Simulation summary

At the DFT-r2SCAN level, Ba3Ta2O8 (space group R-3m) shows a K/G of 2.70, a longitudinal sound velocity v_L of 4.12 km s⁻¹, a v_t of 2.05 km s⁻¹, a Debye sound velocity v_D of 2.30 km s⁻¹, a Θ_D of 264 K and a minimum phonon thermal conductivity of 0.68 W/mK.